Computed values

According to RPBE//rev-vdW-DF2, the reaction Ru(C6H6)(chd)* → Ru(cyclo[CCHCHCHCHCH])(chd)* + H* on Ru(0001) precovered with 7.5 CO per nm² (1.59 nm² cell, chd: 1,3-cyclohexadiene) (remark: an adsorbate's ring lies on the surface, and has nearly left its metal) has a reverse activation barrier from the separately adsorbed products of 1.03 eV.